Computed values

When ZnHf<sub>2</sub>La (P4/mmm) is calculated with AM05 (remark: without LO-TO splitting), the maximum zone-center phonon frequency (no LO-TO splitting) is 166 cm⁻¹.